With r2SCAN+U, we obtain for monoclinic NiSiO3 (C2/c, #15) a rms displacement along one axis at 0 K (Ni) of 0.040 Å, a rms displacement along one axis at 0 K (Si) of 0.040 Å and a rms displacement along one axis at 0 K (O) of 0.055 Å. With r2SCAN+U, we obtain for AgMnO2 (C2/m) a rms displacement along one axis at 0 K (Ag) of 0.042 Å, a rms displacement along one axis at 0 K (Mn) of 0.039 Å and a rms displacement along one axis at 0 K (O) of 0.054 Å. Calculations on tetragonal TbVO4 (I41/amd, #141) with r2SCAN yield a rms displacement along one axis at 0 K (Tb) of 0.031 Å, a rms displacement along one axis at 0 K (V) of 0.036 Å and a rms displacement along one axis at 0 K (O) of 0.060 Å. Calculations on fresnoite-type Rb2V3O8 with r2SCAN+U yield a rms displacement along one axis at 0 K (Rb) of 0.058 Å, a rms displacement along one axis at 0 K (V) of 0.043 Å and a rms displacement along one axis at 0 K (O) of 0.069 Å. With r2SCAN, we obtain for monoclinic Ba3Al10TiO20 (C2/m, #12) a rms displacement along one axis at 0 K (Ba) of 0.038 Å, a rms displacement along one axis at 0 K (Al) of 0.043 Å, a rms displacement along one axis at 0 K (Ti) of 0.039 Å and a rms displacement along one axis at 0 K (O) of 0.055 Å. Calculations on rhombohedral Ag6TeO6 (R-3, #148) with r2SCAN yield a rms displacement along one axis at 0 K (Ag) of 0.050 Å, a rms displacement along one axis at 0 K (Te) of 0.033 Å and a rms displacement along one axis at 0 K (O) of 0.060 Å. With r2SCAN, we obtain for orthorhombic GaAlO3 (Pna21, #33) a rms displacement along one axis at 0 K (Ga) of 0.036 Å, a rms displacement along one axis at 0 K (Al) of 0.042 Å and a rms displacement along one axis at 0 K (O) of 0.051 Å. With r2SCAN, we obtain for Sr(OH)Br (C2/m) a rms displacement along one axis at 0 K (Sr) of 0.047 Å, a rms displacement along one axis at 0 K (O) of 0.067 Å, a rms displacement along one axis at 0 K (H) of 0.159 Å and a rms displacement along one axis at 0 K (Br) of 0.053 Å. With r2SCAN, we obtain for rhombohedral ZnAl4As4Se (R3m, #160) a rms displacement along one axis at 0 K (Zn) of 0.049 Å, a rms displacement along one axis at 0 K (Al) of 0.051 Å, a rms displacement along one axis at 0 K (As) of 0.041 Å and a rms displacement along one axis at 0 K (Se) of 0.042 Å. Calculations on triclinic Ca3Cr3N5 (P-1, #2) with r2SCAN yield a rms displacement along one axis at 0 K (Ca) of 0.051 Å, a rms displacement along one axis at 0 K (Cr) of 0.040 Å and a rms displacement along one axis at 0 K (N) of 0.061 Å. With r2SCAN, we obtain for Fe3Al2Si4 (Cmcm) a rms displacement along one axis at 0 K (Fe) of 0.036 Å, a rms displacement along one axis at 0 K (Al) of 0.048 Å and a rms displacement along one axis at 0 K (Si) of 0.046 Å. Calculations on chalcopyrite LiAlTe2 with r2SCAN+rVV10 yield a rms displacement along one axis at 0 K (Li) of 0.096 Å, a rms displacement along one axis at 0 K (Al) of 0.055 Å and a rms displacement along one axis at 0 K (Te) of 0.044 Å. Calculations on rhombohedral Ag7ScF12 (R-3, #148) with r2SCAN yield a rms displacement along one axis at 0 K (Ag) of 0.048 Å, a rms displacement along one axis at 0 K (Sc) of 0.047 Å and a rms displacement along one axis at 0 K (F) of 0.079 Å. Calculations on tetragonal Ta4FeP (P4/mcc, #124) with r2SCAN yield a rms displacement along one axis at 0 K (Ta) of 0.029 Å, a rms displacement along one axis at 0 K (Fe) of 0.039 Å and a rms displacement along one axis at 0 K (P) of 0.043 Å. Calculations on monoclinic Ca2PtGaO6 (P21/c, #14) with r2SCAN yield a rms displacement along one axis at 0 K (Ca) of 0.047 Å, a rms displacement along one axis at 0 K (Pt) of 0.025 Å, a rms displacement along one axis at 0 K (Ga) of 0.036 Å and a rms displacement along one axis at 0 K (O) of 0.055 Å. With r2SCAN, we obtain for tetragonal ScSnNbO6 (P42nm, #102) a rms displacement along one axis at 0 K (Sc) of 0.042 Å, a rms displacement along one axis at 0 K (Sn) of 0.030 Å, a rms displacement along one axis at 0 K (Nb) of 0.033 Å and a rms displacement along one axis at 0 K (O) of 0.054 Å.